Computed values

According to r2SCAN, Sr2HfSi2O8 (P4bm, no. 100) (remark: doubtful) has a hole mass (harmonic mean over directions) of 7.090 m_e.